Compound	Symmetry	System	Method	Remark	Result
CaAg2IrF8	P2/m, no. 10	-	r²SCAN+D3(BJ)-ATM	-	density of states within about 0.4 eV of the Fermi level 0.352 states/eV per atom; spin polarisation near the Fermi level -49.95 %; largest spin moment on one atom 0.431 μB
Ta3Cr	-	(110)-oriented film, ~9 Å thick, outermost Cr replaced by W	vdW-DF-cx	-	density of states within about 0.2 eV of the Fermi level 0.950 states/eV per atom
(101)-oriented Sc3Pt2In surface	P4/mmm, no. 123	12.6 Å thin film	vdW-DF2	-	density of states within about 0.2 eV of the Fermi level 0.708 states/eV per atom
(101)-oriented Co2Cu5 surface	I4/mmm, no. 139	10.0 Å thin film	r²SCAN+rVV10	-	work function 4.54 eV
TaCo4Ag	F-43m	Cu substituting for Ag, 1 in 4	LDA	doubtful: it includes the strain energy of another functional's geometry	substitution energy -0.40 eV
CsAuTeSe2	C2/c	-	PBEsol	without LO-TO splitting	top optical phonon 228 cm-1
Sc2AuGa3	P3m1, no. 156	neutral scandium interstitial (Sc_i), supercell size: 36 atoms	TM	-	density of states within about 0.4 eV of the Fermi level 0.407 states/eV per atom
Ru3PtCu2Al2	Fmmm, no. 69	-	r2SCAN	-	volume 13.1 Å³/atom
Al4CO4	Cmc21	Br substituting for C, 1 in 6	PBEsol	-	net spin moment of the cell 1 μB; largest spin moment on one atom 0.085 μB
Hf2Zn2Ga	P4/mbm, no. 127	mercury on the gallium site (HgGa), sublattice concentration 1/6	PBEsol	-	substitution energy 0.36 eV
HfTi2VSe8	-	sheet	PBEsol	-	density of states within about 0.4 eV of the Fermi level 0.409 states/eV per atom; spin polarisation near the Fermi level 40.50 %; largest spin moment on one atom 1.044 μB
Hf2NbWC3	P-1	-	PET-OMAD-S (machine-learned potential)	-	transverse speed of sound in a polycrystal 3.532 km/s; elastic Debye temperature 497.8 K
In4PAs2Sb	I-42m, no. 121	-	r²SCANh	-	calculated widest gap near the Fermi level 0.592 eV; calculated gap between filled and empty levels 0.592 eV
LaPt4Ge12	Im-3, no. 204	neutral interstitial carbon (C_i), supercell size: 34 atoms	r2SCAN	-	largest shift of a host atom 0.637 Å
LaIrSbO	P4/nmm	-	r2SCAN	-	lattice constant a 4.221 Å; lattice constant c 9.023 Å
BaPt2Sb2	C2/m, no. 12	-	PBEsol	without LO-TO splitting	top optical phonon 176 cm-1
Mg6MnGa2	-	(10-10)-oriented film, roughly 14 angstroms thick, using the ordered phase's crystallographic axes, outermost gallium atoms replaced by tin	HSE06	-	density of states within about 0.2 eV of the Fermi level 0.412 states/eV per atom; spin polarisation near the Fermi level -6.89 %; largest spin moment on one atom 4.355 μB
AuCuSn2	P-1, no. 2	arsenic on the tin site (AsSn) (site 3 of 3), sublattice concentration 1/12	r2SCAN	-	density of states within about 0.4 eV of the Fermi level 0.355 states/eV per atom
SnSb4Se7	P2_1/m, no. 11	indium on the tin site (InSn), sublattice concentration 1/4	optB88-vdW	doubtful: it includes the strain energy of another functional's geometry	substitution energy 0.49 eV
LaRuPdSi2	I-4m2	(100) surface, 12.3 Å film	r2SCAN	-	mean distance to the nearest neighbour 2.510 Å; distance between the film's outermost nuclei 10.89 Å; shortest distance between two atoms 2.318 Å
HfTi2MoN4	P-3m1, no. 164	neutral hafnium antisite on the titanium site (HfTi), supercell size: 32 atoms	r²SCAN+SOC	-	density of states within about 0.4 eV of the Fermi level 0.440 states/eV per atom
(110)-oriented V5WRu4 surface	P4/mmm, no. 123	8.5 Å thin film	HSE06	-	calculated band gap 0.00 eV
full-Heusler MnCo2Al	-	copper on the manganese site (CuMn), sublattice concentration 1/8	r2SCAN	-	substitution energy 1.05 eV
Pb4S3Te	Amm2, no. 38	bromine on the tellurium site (BrTe), sublattice concentration 1/4	mBEEF	-	calculated widest gap near the Fermi level 0.564 eV; calculated gap between filled and empty levels 0.000 eV